Calculated properties

[r²SCAN+rVV10//rev-vdW-DF2] the reaction cyclo[CCCCH(O)CH]* → CCHCH(O)CC* on Ru(10-15) (remark: not checked against measurements): reaction energy relative to isolated adsorbed species, without coadsorbate interactions = -0.80 eV
[HSE06-D3(BJ)//r²SCAN+rVV10 with a ωB97M-V cluster correction] Si₀.₅Ge₀.₅(100) (2×1) reconstruction with one H on each atom of the dimers, etch step (*Ge)2GeH2 + H(g) → (*Ge)GeH3 + *Ge• (H• breaking the Ge-Ge back bond; once the site has reacted with 1 H2), 1.22 nm² supercell (remark: not checked against measurements; one random arrangement of the alloy): product energy with respect to the separated reactants = -1.12 eV
[optB88-vdW//rev-vdW-DF2] the reaction C2* → 2 C* on Si-terminated IrSi(011) (axes b < a < c) (remark: not checked against measurements): reaction energy relative to isolated adsorbed species, without coadsorbate interactions = 1.66 eV
[r²SCAN+rVV10//rev-vdW-DF2] the reaction Mo(N(CH3)2)3(NH)* → Mo(N(CH3)2)3N* + H* on Mo/N-terminated β-Mo2N(001) (remark: this method puts whole depositions too far uphill): reaction energy relative to isolated adsorbed species, without coadsorbate interactions = -0.17 eV
[optB88-vdW//r²SCAN+rVV10] amorphous HfO2 with 6.7 OH per nm², reaction EtOH → OEt* + H* (by O-H scission; EtOH = ethanol), 1.19 nm² cell (remark: not checked against measurements; one patch of a glass that a learned potential made): reaction energy with the products still adsorbed, referenced to the separated reactants = -0.99 eV
[r²SCAN+rVV10//rev-vdW-DF2] the reaction AlH(CH3)* → AlH* + CH3* on Al/Co-terminated CoAl(110) (remark: this method puts whole depositions too far uphill; the slab's lower magnetic state isn't used): reaction energy relative to isolated adsorbed species, without coadsorbate interactions = 0.67 eV
[rev-vdW-DF2//r²SCAN+rVV10] clean tungsten (110) surface, reaction Mo(cht)(CO)3 → C10H7MoO3* + H* (by C-H scission; Mo(cht)(CO)3 = tricarbonyl(cycloheptatriene)molybdenum) at a full inhibitor layer of 3-hexyne (bound by hexyne → C6H9* + ½ H2; 3.4 per nm²), surface cell area 1.48 nm² (remark: not checked against measurements): reaction energy with the products still adsorbed, referenced to the separated reactants = 2.19 eV
[RPBE//rev-vdW-DF2] surface reaction CH₂CO_ads → CH₂_ads + CO_ads over Mo(321) (remark: not checked against measurements): reaction energy relative to isolated adsorbed species, without coadsorbate interactions = -0.14 eV
[r²SCAN+rVV10] a-SnO₂, reaction Sn-O + HF → Sn-F + H-O of one molecule with one Sn-O bond, mean from a sample of 3 typical bonds (remark: this method missed its lab check on reaction energies; a learned potential made the glass; the search is unsure in glasses with a metal; many such bonds gave no path; at some sites the attacked bond doesn't fully break): energy change on reaction, starting from the free gas and the gas-free glass (negative when favoured) = 0.21 eV
[RPBE//rev-vdW-DF2] CCC* → C2* + C* on Rh(111) (remark: not checked against measurements): reaction energy relative to isolated adsorbed species, without coadsorbate interactions = -0.21 eV
[optB88-vdW//rev-vdW-DF2] the reaction Ir(cyclo[CCH2CH2CHCHCH2CH2CH])* → Ir* + cyclo[CCH2CH2CHCHCH2CH2CH]* on Ir(111) precovered with 3.9 O per nm², 1.03 nm² cell (remark: this method puts whole depositions too far uphill): reaction energy relative to isolated adsorbed species, without coadsorbate interactions = 0.64 eV
[RPBE//rev-vdW-DF2] CH₂OH(a) → HCHO(a) + H(a) on the Si-terminated (111) face of CoSi₂ (remark: not checked against measurements): reaction energy relative to isolated adsorbed species, without coadsorbate interactions = -0.15 eV
[HSE06-D3(BJ)//r²SCAN+rVV10] otherwise adsorbate-free Si(001)-(2×1), reaction Cl* + H* → HCl(g) (recombinative desorption) at the two atoms of one dimer (Si-Cl and Si-H), 2.36 nm² supercell (remark: not checked against measurements): reaction energy ΔEr to the isolated products = 2.85 eV
[RPBE//r²SCAN+rVV10] Ti(0001) with 0.8 I/nm² on the terrace, etch step *TiI + *I → TiI2(g) (the Ti is an adatom, and takes I from the terrace), 1.19 nm² supercell (remark: not checked against measurements; its electronic state is in doubt; r2SCAN+rVV10's magnetism here may be an artefact): reaction energy with the products still adsorbed = -0.01 eV
[RPBE//rev-vdW-DF2] dissociation of adsorbed SiH₃I into adsorbed SiH₃ and an adsorbed I atom on Si-terminated PtSi(011) (axes b < a < c) (remark: not checked against measurements): reaction energy relative to isolated adsorbed species, without coadsorbate interactions = -1.45 eV
[r²SCAN+rVV10//rev-vdW-DF2] splitting of chemisorbed Mo(OH) into adsorbed MoO and a hydrogen adatom on Si-terminated MoSi₂(112) with the tetragonal structure (remark: this method puts whole depositions too far uphill): reaction energy relative to isolated adsorbed species, without coadsorbate interactions = -0.40 eV